Computed values

optB88-vdW predicts that LaSc2In3 [P4/mmm] (remark: doubtful: it includes the strain energy of another functional's geometry) has a formation energy of -0.46 eV per atom.